DFT results

We ran AM05 on a (0001) slab of hexagonal close-packed K (15.6 Å slab) (remark: doubtful: it includes the strain energy of another functional's geometry) and found that its surface energy is 0.11 J/m². When K (Im-3m) is measured, the mean surface energy is 0.12 J/m².
When a (010) slab of monoclinic ordered In0.8Al0.2P0.6As0.4 (Cm) (4.2 Å slab) is calculated with MACE-MPA-0 (machine-learned potential), the surface energy is 0.47 J/m².
We ran r2SCAN+rVV10 on trigonal ordered SnSSe0.5Te0.5 (P3m1) (biaxially strained by -0.75% in the ordered crystal's own (0001) plane) and found that its density of states within about 0.4 eV of the Fermi level is 0.235 states/eV per atom.
When a (11-20) slab of trigonal ordered In0.5Al0.5N (P3m1) (8.3 Å slab) is calculated with HSE06@PBE, the calculated band gap is 1.80 eV. In experiments on In0.5Al0.5N (alloy, wurtzite, P63mc), the optical gap is 2.56 eV (film, sputtered on sapphire, degenerate n-type 10^20-10^21 cm-3, Burstein-Moss shifted).
When a (10-10) slab of trigonal In5GaP6 (P31m) (18.7 Å slab) is calculated with HSE06@PBE, the calculated smallest direct gap is 1.601 eV.
When a sheet of Al4InGaTe3Se3 is calculated with LDA, the electron affinity is 3.97 eV.
We ran PBE on Ge4Si (Imm2) and found that its formation energy is 0.02 eV per atom.
When rhombohedral B2GaAl2P5 (R3m) is calculated with PET-MAD-S 1.6 (machine-learned potential), the shear modulus (Hill average) is 67.37 GPa, the Young's modulus (Hill average) is 165.0 GPa, the elastic constant C11 is 183.6 GPa, the elastic constant C12 is 48.66 GPa, the elastic constant C13 is 47.74 GPa and the elastic constant C33 is 252.0 GPa.